Simulation summary

Compound & Symmetry & Functional & Calculated bandgap [eV] \\
\hline
Cu7 K6 Na1 Te7 & P6$_{3}$/m, #176 & HSE06 & 1.69 \\
O8 V2 W1 & Cmcm, #63 & HSE06 & 2.39 \\
Ag1 Ge1 H3 I3 N1 & Cc, #9 & HSE06 & 2.15 \\
Ag1 Ge4 Lu7 O20 & P$\bar{1}$, #2 & r2SCAN & 1.06 \\
ordered Na$_{0.5}$Li$_{0.5}$F & Pnma, #62 & HSE06 & 8.90 \\
N6 Y2 Zr3 & C2/m, #12 & HSE06 & 1.50 \\
N3 W2 & P6$_{3}$22, #182 & r2SCAN & 0.00 \\
Se2 Sr1 Te1 Tl4 & I4/mcm, #140 & r²SCAN+rVV10 & 0.56 \\
Cs2 S4 Zn3 & Ibam, #72 & HSE06 & 3.99 \\
O6 Sc2 Sr3 & I4/mmm, #139 & HSE06 & 4.05 \\
Na1 Ta1 Te2 & P6$_{3}$/mmc, #194 & HSE06 & 0.73 \\
Be1 Hg4 Se8 Zn3 & P1, #1 & G0W0 with spin-orbit coupling & 1.30 \\
Ba1 Ga1 O2 Pt1 Sr1 & P4/nmm, #129 & r2SCAN & 0.00 \\
As1 Mn1 O4 & P2$_{1}$/c, #14 & HSE06 & 3.11 \\
Ge1 O3 Tl2 & Cmc2$_{1}$, #36 & HSE06 & 3.33 \\
Ag1 As2 Ga1 Li4 Se1 & Cccm, #66 & HSE06 & 1.48 \\